Task: estimate the hybrid DFT (HSE06) result for neutral Va_Au (site 6 of 7) in PdAu14In [Amm2] (32-atom simulation cell, with respect to the elemental phases) (remark: doubtful: it includes the strain energy of another functional's geometry).
Answer: defect formation energy 0.6 eV

Task: estimate the SevenNet-l3i5 (machine-learned potential) result for Nb2MoW3Cr2N4 [I4mm].
Answer: energy of formation -0.5 eV per atom

Q: What does DFT (r2SCAN) give for Cu_Ag in MgY3Ag4 [P4/mmm] (1 out of 16)?
A: The lattice constant a is 5.005 Å, the lattice constant c is 7.148 Å, the mean distance from the doped site to its 14 nearest neighbours is 3.258 Å and the change in volume per atom is -0.785 %.

Q: What does DFT (PBEsol) give for a neutral Se-on-Te antisite in Pb4SSe2Te [R3m] (32-atom cell, from the pure elements)?
A: The defect formation energy is -0.3 eV.

Task: estimate the DFT (r2SCAN) result for Ag2CdSiSe4 [I-42m].
Answer: lattice constant a 5.839 Å and lattice constant c 12.06 Å

Q: What does HISS give for a two-dimensional (2D) nanosheet of Bi5SbSe2Te7 [Cm] (2-layer stack)?
A: The calculated smallest direct gap is 1.042 eV.

Q: What does DFT (PBEsol) give for a La2Ti2O7(110) slab [C2/m] (17.3 Å slab)?
A: The surface energy is 0.8 J/m².

Q: What does hybrid DFT (HSE06) give for a PdNiAuIn2(11-20) slab [P3m1] (6.6 Å slab)?
A: The calculated band gap is 0.0 eV.

Task: estimate the r2SCAN+D3(BJ) result for Sb_Sn (next to 5 Se and 1 Te) in Sn2Se3Te [Pm] (1 out of 8).
Answer: lattice constant a 6.335 Å, lattice constant b 3.923 Å, lattice constant c 6.735 Å, mean distance from the doped site to its 6 nearest neighbours 2.811 Å and change in volume per atom -0.176 %

Q: What does DFT (r2SCAN) give for a two-dimensional (2D) nanosheet of MnSnSe4 [C2/m] (2-layer stack) (remark: doubtful: the average over energy may be far from the value at the Fermi level itself, and can even change the other way)?
A: The density of states within about 0.2 eV of the Fermi level is 0.170 states/eV per atom and the spin polarisation near the Fermi level is 41.92 %.

Task: estimate the DFT-LDA result for La substituting for U in URh2B2C [I4/mmm] (11.1% La).
Answer: density of states within about 0.4 eV of the Fermi level 1.040 states/eV per atom, spin polarisation near the Fermi level 55.21 %, net spin moment of the cell 13.81 μB and largest spin moment on one atom 1.516 μB

Task: estimate the DFT (PBEsol) result for a Na2Nb2Se3S(11-20) slab [P3m1] (8.7 Å slab).
Answer: electron affinity 4.0 eV

Q: What does hybrid DFT (HSE06) give for neutral Va_Ge (next to 4 Pt) in Ti3Pt2NiGe3 [P3m1] (36-atom simulation cell, with respect to the elemental phases) (remark: doubtful: it includes the strain energy of another functional's geometry)?
A: The defect formation energy is 4.5 eV.

Q: What does DFT (r2SCAN) give for a MnFeB3(001) slab [Cmcm] (8.8 Å slab)?
A: The mean distance to the nearest neighbour is 1.894 Å, the distance between the film's outermost nuclei is 7.479 Å and the shortest distance between two atoms is 1.653 Å.

Q: What does r2SCAN+rVV10 give for a MgNiO3(0001) slab [R-3] (9.0 Å slab)?
A: The calculated smallest direct gap is 1.807 eV.

Q: What does DFT (PBEsol) give for Hf2B3 [Cmcm]?
A: The density of states within about 0.2 eV of the Fermi level is 0.325 states/eV per atom, the shear modulus (Hill average) is 210.9 GPa, the Young's modulus (Hill average) is 485.5 GPa, the Poisson's ratio (Hill average) is 0.151, the longitudinal speed of sound in a polycrystal is 6.572 km/s and the transverse speed of sound in a polycrystal is 4.213 km/s.